Computed values

Calculations on an O vacancy near the SiO<sub>2</sub>/Si<sub>0.5</sub>Ge<sub>0.5</sub>(001) interface, Si<sub>0.5</sub>Ge<sub>0.5</sub> coherently strained to Si (interface 2, 0.7 Å into a-SiO<sub>2</sub>, site CN = 2 (Si), ε<sub>F</sub> at VBM of Si<sub>0.5</sub>Ge<sub>0.5</sub>, μ set by the O<sub>2</sub> molecule) with HSE06 (remark: one site in one model; includes a wider rearrangement of the stack; the carrier is trapped on other atoms nearby; not converged with the cell's size; not checked against measurements) yield a defect formation energy E<sub>f</sub> for q = -2 of 8.65 eV.
Calculations on CH<sub>3</sub>NC adsorbed on IrAl(110) exposing both Al and Ir atoms with RPBE//rev-vdW-DF2 (remark: the same calculation in rev-vdW-DF2 missed its lab check) yield a formation energy relative to CH<sub>4</sub>(g), NH<sub>3</sub>(g) and H<sub>2</sub>(g) of 2.72 eV.
With r²SCAN, we obtain for interstitial O in amorphous InGaZnO4 (cooled at 270 K/ps) (at a site where it rests at charge 0 as a peroxide ion, with O bonded to Ga at 1.84 Å, Zn at 2.01 Å, and O bonded to In at 2.13 Å, Fermi level at the conduction band minimum, against ½O2) (remark: a learned potential made the glass; not checked against measurements, and a related check on crystals missed; one site in one model) an E^f (q = 0) of 0.93 eV and an E^f (q = -2) of -0.74 eV.
Calculations on vacant O site near the boundary between non-crystalline Al<sub>2</sub>O<sub>3</sub> and non-crystalline InGaZn<sub>4</sub>O<sub>7</sub> (site in the amorphous Al<sub>2</sub>O<sub>3</sub> film, 5.2 Å off interface 1, CN = 3 (Al), electron chemical potential at the a-InGaZn<sub>4</sub>O<sub>7</sub> VBM, with respect to O<sub>2</sub> molecules) with r²SCAN (remark: one site in one model; not checked against measurements) yield a defect formation energy E<sub>f</sub> for q = 0 of 6.75 eV.
With RPBE//rev-vdW-DF2, we obtain for NH2 adsorbed on Mo(110) (remark: the same calculation in rev-vdW-DF2 missed its lab check) a formation energy relative to NH<sub>3</sub>(g) and H<sub>2</sub>(g) of -0.73 eV.
Calculations on extra O atom at an interstitial site near the amorphous HfO<sub>2</sub>/amorphous InGaZn<sub>4</sub>O<sub>7</sub> interface (2.8 Å into the amorphous InGaZn4O7 from interface 1, bonded to 1 In + 1 O + 1 Zn at charge +1, bonded to 1 Ga + 3 Zn at charge -2, Fermi level at the VBM of amorphous InGaZn4O7, against O2 molecules) with HSE06 (remark: one site in one model; the defect moves or rebonds away from this site; its depth differs with its charge; not checked against measurements) yield a defect formation energy E<sub>f</sub> for q = -1 of 3.10 eV.
Calculations on the self-trapped-hole peroxide state (q = +2) in a-In-Ga-Zn-O with In:Ga:Zn = 3:1:2 (within a few angstroms of a valence-band-edge oxygen atom, originally with zinc neighbors at 1.86, 1.92 and 1.96 Å, Fermi energy at the conduction band edge, with respect to the perfect film) with r²SCAN (remark: a learned potential made the glass; not checked against measurements, and a related check on crystals missed; one site in one model; the holes would rather be in the valence band) yield an E^f (q = +2) of 2.33 eV.
Calculations on substitutional Cl on the O site in amorphous In-Ga-O (In:Ga = 1:1) (O site, original bond lengths 1.83 Å (Ga), 2.11 Å (In), 2.16 Å (In), Fermi energy at the CBM, relative to ½Cl<sub>2</sub> and ½O<sub>2</sub>) with HSE06 (remark: a learned potential made the glass; not checked against measurements; one site in one model) yield an E^f (q = +1) of 1.98 eV and an E^f (q = -1) of 3.83 eV.
With r2SCAN+rVV10//rev-vdW-DF2, we obtain for CH<sub>3</sub>CCHC(CH<sub>2</sub>)O adsorbed on the Si-terminated NiSi<sub>2</sub>(111) surface (remark: the same calculation in rev-vdW-DF2 missed its lab check) a formation energy relative to CH<sub>4</sub>(g), H<sub>2</sub>O(g) and H<sub>2</sub>(g) of 4.80 eV.
With RPBE//rev-vdW-DF2, we obtain for CHCHCH* on Si-terminated C54-TiSi<sub>2</sub>(111) (remark: the same calculation in rev-vdW-DF2 missed its lab check) a formation energy relative to CH<sub>4</sub>(g) and H<sub>2</sub>(g) of 4.01 eV.
Calculations on SiCl3 adsorbed on Si-terminated HfSi(210) (axes b < c < a) with r2SCAN+rVV10//rev-vdW-DF2 (remark: the same calculation in rev-vdW-DF2 missed its lab check) yield a formation energy relative to HCl(g), SiH<sub>4</sub>(g) and H<sub>2</sub>(g) of -4.30 eV.
Calculations on CH<sub>3</sub>CHNHCH<sub>3</sub> adsorbed on CoSi<sub>2</sub>(110) exposing both Co and Si atoms with rev-vdW-DF2 (remark: this method missed its lab check) yield a formation energy relative to CH<sub>4</sub>(g), NH<sub>3</sub>(g) and H<sub>2</sub>(g) of 1.35 eV.